Simulation summary

Q: What does PET-OMAD-S (machine-learned potential) give for a neutral arsenic vacancy (site 1 of 3) in ordered InP₀.₂₅As₀.₇₅ (Pmn2₁) (32-site supercell, all Δμ = 0 relative to the elemental phases)?
A: The E_f is 2.1 eV.

Q: What does hybrid DFT (HSE06) give for neutral aluminum on the arsenic site (site 2 of 2) in ordered AlP₀.₂₅As₀.₇₅ (I-42m) (64-site supercell, all Δμ = 0 relative to the elemental phases) (remark: doubtful: it includes the strain energy of another functional's geometry)?
A: The E_f is 4.2 eV.

Q: What does GAM give for neutral titanium on the copper site in Ti₂Ir₂NiCuGa₂ (P-4m2) (32-site supercell, all Δμ = 0 relative to the elemental phases) (remark: doubtful: it includes the strain energy of another functional's geometry)?
A: The E_f is -0.5 eV.

Task: estimate the vdW-DF-cx result for neutral niobium on the tantalum site in TaNb₄Si₃ (C2/c) (32-site supercell, all Δμ = 0 relative to the elemental phases) (remark: doubtful: it includes the strain energy of another functional's geometry).
Answer: E_f -0.1 eV

Q: What does PET-OMat-S (machine-learned potential) give for neutral bismuth on the strontium site in SrCaAgBi (F-43m) (32-site supercell, all Δμ = 0 relative to the elemental phases)?
A: The E_f is 2.0 eV.

Q: What does DFT (r2SCAN) give for a neutral copper vacancy (site 1 of 2) in Cu₂In₂SiS₆ (Cc) (44-site supercell, all Δμ = 0 relative to the elemental phases)?
A: The E_f is 0.7 eV.

Task: estimate the DFT (r2SCAN) result for neutral palladium on the indium site (site 2 of 2) in Pt₁₂PdIn₃ (P4/mmm) (32-site supercell, all Δμ = 0 relative to the elemental phases).
Answer: E_f 1.5 eV

Task: estimate the DFT (r2SCAN) result for a neutral P vacancy (next to 1 Al, 1 Ga and 2 In) in InGa2Al2P5 (Cm) (30-atom cell, from the pure elements).
Answer: E_f 3.1 eV

Q: What does DFT-PBEsol give for a neutral aluminum vacancy (site 1 of 2) in Sc₄AgAl₃ (Pmmm) (32-site supercell, all Δμ = 0 relative to the elemental phases)?
A: The E_f is 1.7 eV.

Q: What does r2SCAN+D3(BJ) give for a neutral Cd-on-Mg antisite in MgCd3Sn2O8 (Pm) (56-atom cell, from the pure elements)?
A: The E_f is 3.1 eV.

Task: estimate the DFT (r2SCAN) result for a neutral Ar interstitial in Hf6PdGa2 (P-62m) (27-atom cell, from the pure elements).
Answer: E_f 6.7 eV

Task: estimate the PET-MAD-S 1.6 (machine-learned potential) result for a neutral arsenic vacancy (site 3 of 3) in In₄Ga₂As₃Sb₃ (Pm) (24-site supercell, all Δμ = 0 relative to the elemental phases).
Answer: E_f 2.7 eV

Q: What does hybrid DFT (HSE06) give for a neutral Ni-on-Pt antisite in Ca3Pt2Ni7 (R-3m) (36-atom cell, from the pure elements) (remark: doubtful: it includes the strain energy of another functional's geometry)?
A: The E_f is 0.3 eV.

Q: What does SCAN+rVV10 give for a neutral B interstitial in WMo2C3 (P-62m) (36-atom cell, from the pure elements) (remark: doubtful: it includes the strain energy of another functional's geometry)?
A: The E_f is 0.6 eV.

Q: What does PET-OMat-S (machine-learned potential) give for a neutral Pd vacancy (site 3 of 4) in CaZr2Pd9 (P4/mmm) (24-atom cell, from the pure elements)?
A: The E_f is 2.0 eV.

Task: estimate the DFT (r2SCAN) result for neutral silicon on the germanium site in Sc₃Ni₄Ge₂Si₂ (Immm) (33-site supercell, all Δμ = 0 relative to the elemental phases).
Answer: E_f 0.0 eV

Q: What does hybrid DFT (HSE06) give for a neutral Sn-on-Si antisite (site 2 of 2) in SnGe9Si2 (Cm) (36-atom cell, from the pure elements) (remark: doubtful: it includes the strain energy of another functional's geometry)?
A: The E_f is 0.3 eV.

Q: What does PET-OMAD-S (machine-learned potential) give for a neutral carbon vacancy in Ta₂RhC (R-3m) (28-site supercell, all Δμ = 0 relative to the elemental phases)?
A: The E_f is 2.2 eV.

Task: estimate the DFT-PBEsol result for neutral interstitial sulfur in Hg₃Zn₅SSe₇ (Pm) (32-site supercell, all Δμ = 0 relative to the elemental phases).
Answer: E_f 1.4 eV

Task: estimate the DFT (LDA) result for a neutral indium vacancy (site 2 of 2) in ordered In₀.₆Al₀.₄N (Imm2) (30-site supercell, all Δμ = 0 relative to the elemental phases) (remark: doubtful: it includes the strain energy of another functional's geometry).
Answer: E_f 6.7 eV

Q: What does DFT (r2SCAN) give for a neutral copper vacancy (3-fold site) in MnCu₂TeO₆ (R3) (40-site supercell, all Δμ = 0 relative to the elemental phases) (remark: doubtful: it includes the strain energy of another functional's geometry)?
A: The E_f is -1.2 eV.

Task: estimate the DFT (r2SCAN) result for a neutral silicon vacancy in a sheet of SiBiTe₃ (30-site supercell, all Δμ = 0 relative to the elemental phases).
Answer: E_f 2.4 eV

Q: What does DFT (r2SCAN) give for a neutral Li-on-Nb antisite in Li5NbO5 (C2/c) (44-atom cell, from the pure elements)?
A: The E_f is 12.3 eV.

Task: estimate the MACE-MPA-0 (machine-learned potential) result for neutral nickel on the iron site (site 2 of 6) in Fe₆CoPtNi₄ (Cm) (36-site supercell, all Δμ = 0 relative to the elemental phases).
Answer: E_f -0.1 eV

Q: What does DFT (LDA) give for a neutral tellurium vacancy (6-fold site) in GeBiTe₃ (P-1) (30-site supercell, all Δμ = 0 relative to the elemental phases) (remark: doubtful: it includes the strain energy of another functional's geometry)?
A: The E_f is 0.8 eV.

Task: estimate the r2SCAN+SOC result for neutral titanium on the molybdenum site in Ti₃MoAl₂ (P-3m1) (54-site supercell, all Δμ = 0 relative to the elemental phases).
Answer: E_f 0.9 eV

Task: estimate the MS-PBEl result for a neutral In-on-Ir antisite in Ir2Ni4In2C (P4/mmm) (36-atom cell, from the pure elements) (remark: doubtful: it includes the strain energy of another functional's geometry).
Answer: E_f 1.4 eV

Task: estimate the SevenNet-l3i5+D3(BJ) (machine-learned potential) result for a neutral nitrogen vacancy (next to 2 Al and 2 Ga) in Ga₄Al₂N₃P₃ (P2) (24-site supercell, all Δμ = 0 relative to the elemental phases).
Answer: E_f 2.5 eV

Task: estimate the DFT (r2SCAN) result for a neutral As-on-Pd antisite (12-fold site) in PtPd5As (P4/mmm) (28-atom cell, from the pure elements).
Answer: E_f 0.1 eV

Task: estimate the HSE06+D3(BJ) result for neutral sulfur on the platinum site in HfPtS₄ (P-3m1) (24-site supercell, all Δμ = 0 relative to the elemental phases) (remark: doubtful: it includes the strain energy of another functional's geometry).
Answer: E_f 3.2 eV

Q: What does r2SCAN+rVV10 give for a neutral titanium vacancy (site 2 of 3) in MgTi₅ (P-6m2) (Ti-rich case, periodic cell with 24 atoms) (remark: doubtful: it includes the strain energy of another functional's geometry)?
A: The E_f is 2.7 eV.

Task: estimate the DFT-PBEsol result for a neutral zirconium vacancy in ordered Hf₁.₅Zr₀.₅Mn (P4/mmm) (24-site supercell, all Δμ = 0 relative to the elemental phases).
Answer: E_f 2.2 eV